Relaxed structures from a DFT study of NH2 adsorbed on Mo(110) precovered with 1.7 acac per nm²

They can include metastable forms and reference structures, such as a clean host or a free molecule. Learned potentials proposed many of the starting structures, and made any amorphous part.

A slab (C15H23Mo100NO6), relaxed in rev-vdW-DF2 with the first 50 atoms held:
145
Lattice="13.6343 0 0 -4.5448 12.8545 0 0 0 25" pbc="T T F"
Mo 0 0 6
Mo 2.727 0 6
Mo 5.454 0 6
Mo 8.181 0 6
Mo 10.907 0 6
Mo -0.909 2.571 6
Mo 1.818 2.571 6
Mo 4.545 2.571 6
Mo 7.272 2.571 6
Mo 9.998 2.571 6
Mo -1.818 5.142 6
Mo 0.909 5.142 6
Mo 3.636 5.142 6
Mo 6.363 5.142 6
Mo 9.089 5.142 6
Mo -2.727 7.713 6
Mo 0 7.713 6
Mo 2.727 7.713 6
Mo 5.454 7.713 6
Mo 8.181 7.713 6
Mo -3.636 10.284 6
Mo -0.909 10.284 6
Mo 1.818 10.284 6
Mo 4.545 10.284 6
Mo 7.272 10.284 6
Mo 0.909 1.286 8.226
Mo 3.636 1.286 8.226
Mo 6.363 1.286 8.226
Mo 9.089 1.286 8.226
Mo 11.816 1.286 8.226
Mo 0 3.856 8.226
Mo 2.727 3.856 8.226
Mo 5.454 3.856 8.226
Mo 8.181 3.856 8.226
Mo 10.907 3.856 8.226
Mo -0.909 6.427 8.226
Mo 1.818 6.427 8.226
Mo 4.545 6.427 8.226
Mo 7.272 6.427 8.226
Mo 9.999 6.427 8.226
Mo -1.818 8.998 8.226
Mo 0.909 8.998 8.226
Mo 3.636 8.998 8.226
Mo 6.363 8.998 8.226
Mo 9.089 8.998 8.226
Mo -2.727 11.569 8.226
Mo 0 11.569 8.226
Mo 2.727 11.569 8.226
Mo 5.454 11.569 8.226
Mo 8.181 11.569 8.226
Mo 2.708 0.007 10.426
Mo 5.446 0.018 10.447
Mo 1.798 2.537 10.441
Mo -1.8 5.159 10.445
Mo 6.377 5.154 10.429
Mo 2.713 7.688 10.449
Mo 5.44 7.705 10.414
Mo 1.832 10.284 10.44
Mo 3.641 12.836 10.444
Mo 6.351 12.853 10.4
Mo 13.62 0.003 10.466
Mo -0.914 2.583 10.495
Mo 4.541 2.583 10.473
Mo 7.275 2.572 10.472
Mo 10.008 2.567 10.482
Mo 0.918 5.139 10.473
Mo 3.634 5.138 10.477
Mo 9.11 5.131 10.46
Mo 0.004 7.711 10.464
Mo 8.17 7.703 10.45
Mo 10.906 7.713 10.469
Mo -3.621 10.264 10.486
Mo -0.919 10.291 10.454
Mo 4.55 10.267 10.472
Mo 7.285 10.28 10.483
Mo 0.062 11.569 12.544
Mo 6.408 1.232 12.604
Mo 0.944 1.312 12.644
Mo 9.117 1.329 12.645
Mo 3.642 1.351 12.629
Mo -0.035 3.873 12.625
Mo 2.725 3.894 12.637
Mo 8.144 3.91 12.626
Mo -0.899 6.44 12.583
Mo 4.598 6.436 12.564
Mo 7.299 6.387 12.572
Mo 10.017 6.475 12.599
Mo 0.913 9.032 12.563
Mo 3.661 9.063 12.605
Mo 8.199 11.548 12.599
Mo -2.667 11.622 12.616
Mo 2.682 11.65 12.606
Mo 5.53 11.606 12.618
Mo 11.792 1.215 12.694
Mo 5.542 3.904 12.685
Mo 10.957 3.935 12.688
Mo 1.866 6.515 12.702
Mo 6.36 8.921 12.685
Mo -1.761 9.034 12.722
Mo 9.086 8.972 12.682
O 4.051 10.693 14.013
O 5.074 2.173 14.062
O 9.463 2.988 14.076
O 0.409 2.514 14.32
O 3.244 6.424 14.314
O 8.648 10.248 14.338
N -2.182 10.393 14.353
C 11.683 2.496 14.503
C 3.811 2.684 14.547
C 3.936 4.155 14.461
C 4.911 9.631 14.521
C 6.272 10.217 14.465
C 12.92 1.732 14.648
C 10.322 1.927 14.56
C 2.84 5.117 14.626
C 7.519 9.451 14.629
H 4.965 4.562 14.719
H 6.325 11.309 14.744
H 11.756 3.601 14.753
H -3.02 10.256 14.935
H -1.383 10.58 14.965
H 0.493 0.239 15.613
H 3.39 0.87 15.637
H 8.71 0.932 15.608
H 3.285 8.713 15.611
H 1.121 5.856 15.681
H 8.72 8.013 15.683
C 13.197 0.798 15.8
C 9.743 1.266 15.791
C 3.343 1.959 15.785
C 1.889 5.076 15.798
C 7.764 8.543 15.811
C 4.337 8.992 15.763
H 12.393 0.063 15.931
H 1.376 4.109 15.866
H 6.977 7.784 15.904
H 2.303 2.224 16.008
H 4.883 8.072 16.009
H 10.333 0.385 16.072
H 9.742 1.974 16.64
H 3.981 2.228 16.647
H 4.405 9.69 16.617
H -0.324 1.368 16.742
H 2.438 5.261 16.739
H 7.806 9.13 16.748

A slab (C15H23Mo100NO6), relaxed in rev-vdW-DF2 with the first 50 atoms held:
145
Lattice="13.6343 0 0 -4.5448 12.8545 0 0 0 25" pbc="T T F"
Mo 0 0 6
Mo 2.727 0 6
Mo 5.454 0 6
Mo 8.181 0 6
Mo 10.907 0 6
Mo -0.909 2.571 6
Mo 1.818 2.571 6
Mo 4.545 2.571 6
Mo 7.272 2.571 6
Mo 9.998 2.571 6
Mo -1.818 5.142 6
Mo 0.909 5.142 6
Mo 3.636 5.142 6
Mo 6.363 5.142 6
Mo 9.089 5.142 6
Mo -2.727 7.713 6
Mo 0 7.713 6
Mo 2.727 7.713 6
Mo 5.454 7.713 6
Mo 8.181 7.713 6
Mo -3.636 10.284 6
Mo -0.909 10.284 6
Mo 1.818 10.284 6
Mo 4.545 10.284 6
Mo 7.272 10.284 6
Mo 0.909 1.286 8.226
Mo 3.636 1.286 8.226
Mo 6.363 1.286 8.226
Mo 9.089 1.286 8.226
Mo 11.816 1.286 8.226
Mo 0 3.856 8.226
Mo 2.727 3.856 8.226
Mo 5.454 3.856 8.226
Mo 8.181 3.856 8.226
Mo 10.907 3.856 8.226
Mo -0.909 6.427 8.226
Mo 1.818 6.427 8.226
Mo 4.545 6.427 8.226
Mo 7.272 6.427 8.226
Mo 9.999 6.427 8.226
Mo -1.818 8.998 8.226
Mo 0.909 8.998 8.226
Mo 3.636 8.998 8.226
Mo 6.363 8.998 8.226
Mo 9.089 8.998 8.226
Mo -2.727 11.569 8.226
Mo 0 11.569 8.226
Mo 2.727 11.569 8.226
Mo 5.454 11.569 8.226
Mo 8.181 11.569 8.226
Mo 0.016 0.021 10.434
Mo 5.457 0.032 10.41
Mo -0.91 2.572 10.403
Mo 4.548 2.574 10.416
Mo 0.015 7.733 10.431
Mo 2.736 7.715 10.43
Mo 5.452 7.697 10.433
Mo 1.811 10.297 10.444
Mo 4.548 10.253 10.441
Mo 9.989 10.261 10.439
Mo 3.66 12.848 10.443
Mo 1.833 2.572 10.496
Mo 7.274 2.59 10.455
Mo 10.011 2.557 10.461
Mo -1.816 5.141 10.495
Mo 0.901 5.149 10.483
Mo 3.635 5.129 10.468
Mo 6.37 5.131 10.453
Mo 9.111 5.139 10.467
Mo -2.7 7.698 10.463
Mo 8.189 7.702 10.469
Mo -0.941 10.296 10.493
Mo 7.249 10.28 10.479
Mo -1.819 12.844 10.502
Mo 6.355 12.837 10.488
Mo 6.364 1.229 12.51
Mo 7.252 6.465 12.55
Mo 0.922 8.974 12.549
Mo 3.617 8.952 12.549
Mo 2.716 11.525 12.55
Mo 0.835 1.287 12.616
Mo 9.025 1.265 12.615
Mo 2.824 3.838 12.601
Mo 8.136 3.799 12.636
Mo 10.883 3.836 12.619
Mo 4.585 6.466 12.567
Mo 9.13 8.928 12.564
Mo 8.239 11.542 12.609
Mo 3.666 1.256 12.705
Mo 11.845 1.268 12.674
Mo -0.06 3.794 12.655
Mo 5.441 3.899 12.67
Mo 1.797 6.411 12.651
Mo 9.966 6.389 12.69
Mo -0.887 6.511 12.717
Mo 6.394 9.015 12.675
Mo -1.767 9.066 12.675
Mo -2.857 11.531 12.729
Mo 5.323 11.53 12.726
Mo 0.094 11.603 12.667
O 1.443 4.725 14.025
O 9.797 0.19 14.248
O 1.587 0.211 14.253
O 10.485 5.16 14.344
O -1.935 10.5 14.331
O 6.344 10.486 14.265
N 6.811 3.847 14.364
C -0.775 5.183 14.487
C 0.583 5.767 14.558
C 2.833 0.712 14.706
C 11.053 0.689 14.687
H -0.829 4.078 14.739
C -2.019 5.938 14.66
C -0.706 11.114 14.673
C 7.538 11.108 14.685
C 7.568 12.546 14.786
C -0.652 12.568 14.792
H 6.876 3.01 14.954
H 6.782 4.667 14.977
H 13.009 0.053 15.301
H 0.244 9.277 15.295
H 8.484 9.251 15.252
H 4.762 0.052 15.364
H 1.966 2.482 15.584
H 10.234 2.494 15.554
C 8.346 10.275 15.649
H 2.191 6.719 15.652
H 10.399 7.373 15.694
C 0.086 10.303 15.673
C 2.684 1.691 15.846
C 10.914 1.672 15.826
C 1.163 6.363 15.819
C -2.279 6.848 15.837
H 9.338 10.716 15.816
H -1.496 7.609 15.943
H 1.072 10.75 15.856
H 11.894 2.105 16.077
H 3.648 2.169 16.071
H 0.562 7.216 16.157
H 1.175 5.604 16.623
H -0.464 10.238 16.632
H 7.817 10.187 16.616
H 10.519 1.166 16.727
H 2.328 1.175 16.758
H 11.297 6.261 16.772

A slab (C15H23Mo100NO6), relaxed in rev-vdW-DF2 with the first 50 atoms held:
145
Lattice="13.6343 0 0 -4.5448 12.8545 0 0 0 25" pbc="T T F"
Mo 0 0 6
Mo 2.727 0 6
Mo 5.454 0 6
Mo 8.181 0 6
Mo 10.907 0 6
Mo -0.909 2.571 6
Mo 1.818 2.571 6
Mo 4.545 2.571 6
Mo 7.272 2.571 6
Mo 9.998 2.571 6
Mo -1.818 5.142 6
Mo 0.909 5.142 6
Mo 3.636 5.142 6
Mo 6.363 5.142 6
Mo 9.089 5.142 6
Mo -2.727 7.713 6
Mo 0 7.713 6
Mo 2.727 7.713 6
Mo 5.454 7.713 6
Mo 8.181 7.713 6
Mo -3.636 10.284 6
Mo -0.909 10.284 6
Mo 1.818 10.284 6
Mo 4.545 10.284 6
Mo 7.272 10.284 6
Mo 0.909 1.286 8.226
Mo 3.636 1.286 8.226
Mo 6.363 1.286 8.226
Mo 9.089 1.286 8.226
Mo 11.816 1.286 8.226
Mo 0 3.856 8.226
Mo 2.727 3.856 8.226
Mo 5.454 3.856 8.226
Mo 8.181 3.856 8.226
Mo 10.907 3.856 8.226
Mo -0.909 6.427 8.226
Mo 1.818 6.427 8.226
Mo 4.545 6.427 8.226
Mo 7.272 6.427 8.226
Mo 9.999 6.427 8.226
Mo -1.818 8.998 8.226
Mo 0.909 8.998 8.226
Mo 3.636 8.998 8.226
Mo 6.363 8.998 8.226
Mo 9.089 8.998 8.226
Mo -2.727 11.569 8.226
Mo 0 11.569 8.226
Mo 2.727 11.569 8.226
Mo 5.454 11.569 8.226
Mo 8.181 11.569 8.226
Mo 5.458 -0.001 10.429
Mo 4.537 2.551 10.417
Mo -1.798 5.157 10.445
Mo -0.015 7.717 10.44
Mo 2.716 7.685 10.434
Mo 5.451 7.699 10.414
Mo 1.831 10.277 10.443
Mo 3.64 12.831 10.449
Mo 6.36 12.85 10.402
Mo -0.003 0.011 10.467
Mo 2.713 0.012 10.45
Mo -0.902 2.58 10.5
Mo 1.809 2.557 10.453
Mo 7.283 2.574 10.45
Mo 10.02 2.558 10.477
Mo 0.932 5.138 10.479
Mo 3.652 5.132 10.508
Mo 9.108 5.137 10.462
Mo 6.359 5.15 10.483
Mo 8.173 7.695 10.454
Mo 10.897 7.715 10.465
Mo -3.621 10.263 10.486
Mo -0.922 10.292 10.458
Mo 4.554 10.263 10.461
Mo 7.293 10.278 10.472
Mo 3.662 1.29 12.552
Mo 6.378 1.278 12.576
Mo 9.132 1.304 12.636
Mo 0.001 3.897 12.627
Mo 8.194 3.865 12.593
Mo -0.909 6.439 12.58
Mo 1.804 6.529 12.618
Mo 9.998 6.47 12.6
Mo 0.908 9.005 12.557
Mo 3.685 9.036 12.606
Mo 6.389 8.959 12.634
Mo 8.216 11.543 12.611
Mo -2.697 11.6 12.639
Mo 0.085 11.585 12.552
Mo 2.685 11.621 12.6
Mo 5.522 11.615 12.612
Mo 11.817 1.2 12.699
Mo 0.976 1.323 12.677
Mo 5.512 3.726 12.682
Mo 2.825 3.86 12.671
Mo 10.982 3.923 12.691
Mo 7.286 6.302 12.665
Mo 4.561 6.522 12.656
Mo -1.75 9.034 12.719
Mo 9.087 8.955 12.675
O 4.047 10.679 14.021
O 9.487 2.967 14.08
O 3.112 6.198 14.219
O 0.44 2.553 14.32
O 5.846 6.032 14.284
O 8.649 10.219 14.346
N -2.191 10.368 14.361
C 10.361 1.907 14.549
C 11.714 2.496 14.493
C 4.911 9.615 14.505
C 6.273 10.192 14.453
C 12.966 1.757 14.649
C 7.518 9.425 14.618
H 11.768 3.603 14.747
C 5.672 4.69 14.692
C 3.033 4.854 14.67
H 6.331 11.283 14.732
C 4.317 4.167 14.781
H -3.023 10.213 14.944
H -1.396 10.583 14.968
H 4.263 3.243 15.365
H 7.695 4.519 15.444
H 0.571 0.31 15.643
H 8.763 0.885 15.593
H 1.083 5.119 15.556
H 3.287 8.645 15.552
C 6.666 4.266 15.748
H 8.715 7.982 15.666
C 4.34 8.918 15.718
C 13.255 0.839 15.812
C 9.792 1.234 15.777
C 2.065 4.697 15.818
H 6.97 7.712 15.828
C 7.744 8.489 15.78
H 12.471 0.081 15.938
H 6.616 3.182 15.921
H 4.888 7.987 15.914
H 10.395 0.36 16.055
H 1.924 3.636 16.064
H 9.782 1.939 16.63
H 4.404 9.574 16.605
H -0.296 1.423 16.748
H 6.45 4.786 16.701
H 2.45 5.224 16.711
H 7.749 9.052 16.732

A slab (C15H23Mo100NO6), relaxed in rev-vdW-DF2 with the first 50 atoms held:
145
Lattice="13.6343 0 0 -4.5448 12.8545 0 0 0 25" pbc="T T F"
Mo 0 0 6
Mo 2.727 0 6
Mo 5.454 0 6
Mo 8.181 0 6
Mo 10.907 0 6
Mo -0.909 2.571 6
Mo 1.818 2.571 6
Mo 4.545 2.571 6
Mo 7.272 2.571 6
Mo 9.998 2.571 6
Mo -1.818 5.142 6
Mo 0.909 5.142 6
Mo 3.636 5.142 6
Mo 6.363 5.142 6
Mo 9.089 5.142 6
Mo -2.727 7.713 6
Mo 0 7.713 6
Mo 2.727 7.713 6
Mo 5.454 7.713 6
Mo 8.181 7.713 6
Mo -3.636 10.284 6
Mo -0.909 10.284 6
Mo 1.818 10.284 6
Mo 4.545 10.284 6
Mo 7.272 10.284 6
Mo 0.909 1.286 8.226
Mo 3.636 1.286 8.226
Mo 6.363 1.286 8.226
Mo 9.089 1.286 8.226
Mo 11.816 1.286 8.226
Mo 0 3.856 8.226
Mo 2.727 3.856 8.226
Mo 5.454 3.856 8.226
Mo 8.181 3.856 8.226
Mo 10.907 3.856 8.226
Mo -0.909 6.427 8.226
Mo 1.818 6.427 8.226
Mo 4.545 6.427 8.226
Mo 7.272 6.427 8.226
Mo 9.999 6.427 8.226
Mo -1.818 8.998 8.226
Mo 0.909 8.998 8.226
Mo 3.636 8.998 8.226
Mo 6.363 8.998 8.226
Mo 9.089 8.998 8.226
Mo -2.727 11.569 8.226
Mo 0 11.569 8.226
Mo 2.727 11.569 8.226
Mo 5.454 11.569 8.226
Mo 8.181 11.569 8.226
Mo 1.834 2.606 10.42
Mo 4.563 2.589 10.427
Mo 9.998 2.6 10.423
Mo 12.713 2.562 10.424
Mo 0.018 7.744 10.418
Mo 2.727 7.735 10.426
Mo 8.152 7.701 10.439
Mo 1.827 10.289 10.438
Mo 8.162 0.002 10.494
Mo 7.277 2.551 10.481
Mo -1.798 5.133 10.494
Mo 0.898 5.148 10.497
Mo 6.373 5.124 10.476
Mo 9.098 5.135 10.453
Mo 3.617 5.172 10.458
Mo 5.447 7.706 10.456
Mo 10.896 7.709 10.461
Mo -0.914 10.287 10.457
Mo 4.543 10.287 10.47
Mo 7.266 10.268 10.45
Mo 9.982 10.265 10.462
Mo -4.535 12.834 10.457
Mo 0.9 12.843 10.463
Mo 6.359 12.839 10.451
Mo -1.82 12.85 10.466
Mo 11.784 1.283 12.542
Mo 0.909 9.036 12.55
Mo 0.86 1.344 12.597
Mo 3.599 1.301 12.648
Mo 9.238 1.284 12.648
Mo 2.775 3.818 12.608
Mo 5.384 3.902 12.594
Mo 10.926 3.938 12.65
Mo 4.563 6.448 12.592
Mo 7.241 6.436 12.595
Mo 9.911 6.389 12.558
Mo 3.636 9.009 12.575
Mo 6.386 9.005 12.602
Mo -2.699 11.539 12.625
Mo 0 11.495 12.607
Mo 5.526 11.528 12.615
Mo 6.294 1.258 12.694
Mo 0.019 3.734 12.705
Mo 8.202 3.812 12.74
Mo 1.785 6.467 12.692
Mo -0.937 6.554 12.671
Mo -1.86 8.908 12.669
Mo 9.053 8.995 12.654
Mo 2.766 11.608 12.654
Mo 8.205 11.617 12.673
O 6.434 2.863 14.103
O 1.492 4.146 14.237
O -1.273 11.885 14.226
O 7.217 0.203 14.291
O -1.273 4.272 14.281
N 10.404 9.109 14.345
O -4.019 12.014 14.271
C 3.32 0.378 14.675
C 0.685 0.508 14.664
C 8.461 0.73 14.695
C 1.55 5.495 14.681
C -1.104 5.619 14.685
C 2.024 1.039 14.762
C 7.626 3.237 14.775
C 0.249 6.157 14.775
C 8.599 2.158 14.863
H -3.29 9.975 14.894
H 10.422 8.322 14.999
H 12.259 0.765 15.244
H 4.776 11.66 15.233
H 2.057 2.006 15.276
H 0.284 7.089 15.347
H 9.496 2.438 15.425
H 10.499 5.873 15.401
H 5.258 0.146 15.609
C 13.269 0.983 15.637
H 6.773 5.012 15.642
H 3.508 5.279 15.554
C 4.641 12.673 15.657
C 4.274 0.581 15.829
H -0.287 2.066 15.805
C 2.518 5.681 15.825
C -2.096 6.011 15.754
H 10.174 0.219 15.919
C 7.41 4.165 15.938
H 4.412 1.657 16.02
H 2.635 6.748 16.06
H -1.953 7.057 16.058
H 8.375 4.564 16.284
H 13.375 0.456 16.605
H 11.679 5.374 16.648
H 4.046 12.562 16.584
H 3.872 0.111 16.746
H 2.158 5.157 16.73
H 6.931 3.634 16.782

A slab (C15H21Mo100O6), relaxed in rev-vdW-DF2 with the first 50 atoms held:
142
Lattice="13.6343 0 0 -4.5448 12.8545 0 0 0 25" pbc="T T F"
Mo 0 0 6
Mo 2.727 0 6
Mo 5.454 0 6
Mo 8.181 0 6
Mo 10.907 0 6
Mo -0.909 2.571 6
Mo 1.818 2.571 6
Mo 4.545 2.571 6
Mo 7.272 2.571 6
Mo 9.998 2.571 6
Mo -1.818 5.142 6
Mo 0.909 5.142 6
Mo 3.636 5.142 6
Mo 6.363 5.142 6
Mo 9.089 5.142 6
Mo -2.727 7.713 6
Mo 0 7.713 6
Mo 2.727 7.713 6
Mo 5.454 7.713 6
Mo 8.181 7.713 6
Mo -3.636 10.284 6
Mo -0.909 10.284 6
Mo 1.818 10.284 6
Mo 4.545 10.284 6
Mo 7.272 10.284 6
Mo 0.909 1.286 8.226
Mo 3.636 1.286 8.226
Mo 6.363 1.286 8.226
Mo 9.089 1.286 8.226
Mo 11.816 1.286 8.226
Mo 0 3.856 8.226
Mo 2.727 3.856 8.226
Mo 5.454 3.856 8.226
Mo 8.181 3.856 8.226
Mo 10.907 3.856 8.226
Mo -0.909 6.427 8.226
Mo 1.818 6.427 8.226
Mo 4.545 6.427 8.226
Mo 7.272 6.427 8.226
Mo 9.999 6.427 8.226
Mo -1.818 8.998 8.226
Mo 0.909 8.998 8.226
Mo 3.636 8.998 8.226
Mo 6.363 8.998 8.226
Mo 9.089 8.998 8.226
Mo -2.727 11.569 8.226
Mo 0 11.569 8.226
Mo 2.727 11.569 8.226
Mo 5.454 11.569 8.226
Mo 8.181 11.569 8.226
Mo 1.832 2.602 10.421
Mo 4.561 2.587 10.429
Mo 9.996 2.6 10.419
Mo 12.713 2.558 10.427
Mo -2.723 7.705 10.448
Mo 0.024 7.735 10.417
Mo 2.728 7.732 10.43
Mo -0.922 10.295 10.447
Mo 1.825 10.288 10.438
Mo 7.253 10.275 10.443
Mo 9.968 10.275 10.441
Mo 8.158 0.003 10.494
Mo 7.275 2.554 10.484
Mo -1.802 5.131 10.5
Mo 0.895 5.146 10.501
Mo 6.377 5.125 10.476
Mo 9.103 5.138 10.453
Mo 3.617 5.171 10.46
Mo 5.449 7.707 10.46
Mo 8.169 7.704 10.454
Mo 4.539 10.287 10.47
Mo -4.533 12.829 10.467
Mo -1.827 12.848 10.477
Mo 0.897 12.844 10.465
Mo 6.358 12.84 10.454
Mo 11.776 1.288 12.54
Mo 0.916 9.037 12.547
Mo 0.86 1.339 12.604
Mo 9.228 1.289 12.644
Mo 2.774 3.818 12.605
Mo 5.383 3.895 12.597
Mo 4.569 6.445 12.594
Mo 7.251 6.436 12.602
Mo 9.931 6.438 12.597
Mo -1.856 8.969 12.562
Mo 3.635 9.007 12.579
Mo 6.372 9.015 12.596
Mo 9.074 8.982 12.564
Mo -0.001 11.503 12.601
Mo 5.519 11.531 12.618
Mo 3.59 1.301 12.659
Mo 6.292 1.262 12.696
Mo 0.009 3.735 12.71
Mo 8.216 3.818 12.737
Mo 10.919 3.941 12.651
Mo 1.784 6.47 12.696
Mo -0.927 6.552 12.663
Mo -2.72 11.447 12.715
Mo 2.76 11.61 12.656
Mo 8.188 11.597 12.68
O 6.4 2.853 14.121
O 1.484 4.171 14.227
O -1.27 11.928 14.22
O 7.216 0.207 14.292
O -1.286 4.266 14.292
O -4.043 12.059 14.258
C 3.312 0.412 14.694
C 0.674 0.544 14.673
C 8.458 0.742 14.692
C 1.527 5.515 14.691
C -1.123 5.618 14.677
C 2.015 1.068 14.775
C 7.602 3.244 14.766
C 0.221 6.16 14.798
C 8.586 2.174 14.853
H 12.245 0.808 15.24
H 4.78 11.679 15.24
H 2.046 2.034 15.29
H 10.451 5.849 15.297
H 9.481 2.462 15.414
H 0.245 7.092 15.37
H 5.25 0.176 15.621
C 13.254 1.015 15.643
H 6.753 5.02 15.635
H 3.491 5.305 15.552
C 11.468 6.067 15.673
C 4.644 12.694 15.659
C 4.266 0.608 15.848
H -0.297 2.096 15.818
C 2.5 5.698 15.831
H 10.176 0.244 15.912
C 7.394 4.175 15.929
H -2.097 7.146 15.864
H 4.401 1.682 16.045
H 2.611 6.764 16.075
H 8.361 4.576 16.267
H 13.35 0.479 16.606
H 11.6 5.525 16.63
H 4.054 12.587 16.589
H 2.148 5.165 16.735
H 3.865 0.131 16.761
H 6.922 3.645 16.777
